Within transition-state theory on r2SCAN+rVV10, a Co adatom on Cu(110) (remark: this method missed its lab check on barriers; the prefactor is assumed, and may be tenfold off) is found to have a per-path rate constant for hopping in the lowest-barrier direction at 25 °C of 4.9e+06 s⁻¹, a per-path rate constant for hopping in the lowest-barrier direction at 100 °C of 7.6e+07 s⁻¹, a per-path rate constant for hopping in the lowest-barrier direction at 250 °C of 1.7e+09 s⁻¹ and a per-path rate constant for hopping in the lowest-barrier direction at 400 °C of 9.8e+09 s⁻¹.

Within transition-state theory on r2SCAN+rVV10, a single Ir adatom on Ir(111) under 3% of biaxial compression (remark: not checked against measurements) is found to have a per-path rate constant for hopping in the lowest-barrier direction at 25 °C of 1e+07 s⁻¹, a per-path rate constant for hopping in the lowest-barrier direction at 100 °C of 1.2e+08 s⁻¹, a per-path rate constant for hopping in the lowest-barrier direction at 250 °C of 1.9e+09 s⁻¹ and a per-path rate constant for hopping in the lowest-barrier direction at 400 °C of 9e+09 s⁻¹.

a Mn adatom on Ta(110) was studied in transition-state theory on RPBE with r2SCAN+rVV10's prefactor (remark: the same calculation in r2SCAN+rVV10 missed its lab check on barriers), where its per-path rate constant for hopping in the lowest-barrier direction at 25 °C equals 6.2e+06 s⁻¹, its per-path rate constant for hopping in the lowest-barrier direction at 100 °C equals 8.3e+07 s⁻¹, its per-path rate constant for hopping in the lowest-barrier direction at 250 °C equals 1.6e+09 s⁻¹ and its per-path rate constant for hopping in the lowest-barrier direction at 400 °C equals 8.4e+09 s⁻¹.

Within transition-state theory on RPBE with PBEsol's prefactor, a single Ru adatom on one layer of pseudomorphic Co on Ru(0001) (remark: not checked against measurements; the adatom is metastable, as it's lower once it enters or rearranges the surface; it's partly embedded in the top layer; the program warned about an electronic state; functionals disagree on its spin; the added element's arrangement is assumed) is found to have a per-path rate constant for hopping in the lowest-barrier direction at 25 °C of 9e+10 s⁻¹ and a per-path rate constant for hopping in the lowest-barrier direction at 100 °C of 2.1e+11 s⁻¹.